Within r2SCAN on r2SCAN+rVV10 geometries, a freestanding HfO2 membrane with (110) faces and 8 cation layers, derived from the polar oIII polymorph (Pca2_1) (unpassivated surfaces, 2×1 lateral cell, c as the polar axis) (remark: not checked against measurements) is found to have a surface formation energy (mean of both faces) of 1.82 J m⁻², an energy with respect to the bulk monoclinic (P21/c) phase of 580.3 meV per cation, an energy of the parent bulk crystal relative to the bulk monoclinic (P21/c) phase of 61.7 meV per cation and an absolute vacuum-level difference between the two surfaces of 0.00 eV.

a free-standing (110) film of 12 cation layers cut from tetragonal (P42/nmc) Hf0.5Zr0.5O2 (indexed on a 3.6 × 3.6 × 5.2 Å cell, Hf and Zr in alternate planes, bare) was studied in r2SCAN on r2SCAN+rVV10 geometries (remark: not checked against measurements; it may have no barrier to the lower form; only metastable), where its surface formation energy (mean of both faces) equals 1.67 J m⁻², its energy with respect to the bulk monoclinic (P21/c) phase equals 342.4 meV per cation and its absolute vacuum-level difference between the two surfaces equals 0.20 eV.

Within PBEsol on r2SCAN+rVV10 geometries, a free-standing (112) film of 8 cation layers cut from tetragonal (P42/nmc) ZrO2 (indexed on a 3.6 × 3.6 × 5.2 Å cell, with 2 × (O replaced by 2 F) on each face per 37 Å² cell) (remark: not checked against measurements) is found to have a surface formation energy (mean of both faces, relative to the crystal and free HF and H2O at 0 K) of -0.54 J m⁻², a ΔE vs. bulk m-phase (P21/c) and free HF and H2O at 0 K of -76.3 meV per cation, an energy of the parent bulk crystal relative to the bulk monoclinic (P21/c) phase of 78.7 meV per cation, a formation energy of the F-substituted slab from the clean slab and HF with loss of H2O, per O replaced by 2 F (negative if favourable) of -2.455 eV and an absolute vacuum-level difference between the two surfaces of 0.00 eV.